DFT results

Compound, Case, Functional, Remark, Result
amorphous Ga-Zn-O with Ga:Zn = 1:1, "O atom (of a hydroxyl; neighbours Ga at 1.88 Å (which has 5 O), Zn at 2.02 Å (4 O); H at 0.994 Å; 0.99 Å from the defect) at interstitial H (charge +1; as a hydroxyl; nearest metals Zn at 2.2 Å, Ga at 2.3 Å, Zn at 2.4 Å, Zn at 2.6 Å and Ga at 2.6 Å)", r2SCAN ΔSCF, "a learned potential made the glass; without the cell's charged background, about 0.2 eV higher per unit of positive charge", XPS chemical shift ΔEb of the O 1s level relative to its mean in the defect-free film 0.77 eV
amorphous indium gallium zinc oxide with an atomic ratio of In:Ga:Zn = 1:3:2, "O atom (bonded to 1 In, 1 Ga and 1 Zn at 1.83 to 2.06 Å), defect-free, quenched sample 6", LAK on r2SCAN geometries, such values missed their lab check; a learned potential made the glass, oxygen-17 quadrupolar coupling C_Q 5.52 MHz